First-principles data

Q: What does DFT-PBEsol give for MgFeCr₄O₈ (No. 44)?
A: The lattice constant a is 5.898 Å, the lattice constant b is 5.920 Å and the lattice constant c is 8.120 Å.

Task: estimate the DFT (LDA) result for the (112̄0) surface of TiMo₂SiC₄ (No. 156) (8.3 Å slab).
Answer: ionization energy 4.52 eV

Task: estimate the DFT-PBEsol result for TaNb₄VN₆ (No. 146).
Answer: density of states within about 0.4 eV of the Fermi level 0.244 states/eV per atom

Task: estimate the DFT-PBEsol result for CaPtP (No. 198).
Answer: energy of formation -1.14 eV/atom

Task: estimate the DFT-PBEsol result for the (110) surface of Ni₄Zn (No. 87) (11.8 Å slab).
Answer: work function 4.61 eV

Q: What does DFT-r2SCAN give for the Ge_{B} defect (site 2 of 2) in SrB₄O₇ (strontium tetraborate) (No. 31) (1-in-16 replacement) (remark: doubtful: the cell isn't fully relaxed)?
A: The substitution energy is 5.94 eV.

Q: What does DFT-PBEsol give for the (010) surface of CuNiSbS₃ (No. 19) (11.1 Å slab)?
A: The electron affinity is 5.08 eV.

Q: What does DFT-HSE06 give for the (101̄0) surface of Na₃Sr₃Sb₂Bi (No. 189) (14.2 Å slab)?
A: The electron affinity is 2.19 eV.

Q: What does r2SCAN+SOC give for the (110) surface of Pt₅Cu (No. 123) (7.8 Å slab)?
A: The calculated band gap is 0.00 eV.

Task: estimate the DFT-PBEsol result for the As_{Sn} defect in CaPtSn (No. 157) (1-in-9 replacement).
Answer: density of states within about 0.4 eV of the Fermi level 0.472 states/eV per atom

Task: estimate the DFT-r2SCAN result for Pb substituting for Ga in Nb2GaC (R-3m) (1 in 7).
Answer: density of states within about 0.4 eV of the Fermi level 0.480 states/eV per atom

Task: estimate the DFT-PBEsol result for the (101) surface of Sc₃Co₂Zn (No. 123) (5.9 Å slab).
Answer: mean distance to the nearest neighbour 2.505 Å, distance between the film's outermost nuclei 4.795 Å and shortest distance between two atoms 2.407 Å

Task: estimate the r2SCAN+rVV10+SOC result for the (100) surface of Ba2MgAsSb (Cmc21) (4.7 Å film) (remark: doubtful: it includes the strain energy of another functional's geometry).
Answer: surface energy 0.65 J/m2

Q: What does r2SCAN+D3(BJ)-ATM give for the (001) surface of TaNb4 (I4/m) (6.5 Å film)?
A: The work function is 3.57 eV.

Q: What does DD-r2SCANH give for the Se_{Ag}⁰ defect in SrScAgSSe₂ (No. 63) (36-site supercell)?
A: The calculated widest gap near the Fermi level is 0.943 eV, the net spin moment of the cell is 1 μB and the largest spin moment on one atom is 0.212 μB.

Task: estimate the HSE12 result for the (11-20) surface of Cr2GaC (R-3m) (4.3 Å film).
Answer: density of states within about 0.2 eV of the Fermi level 0.192 states/eV per atom, spin polarisation near the Fermi level 38.14 % and largest spin moment on one atom 2.732 μB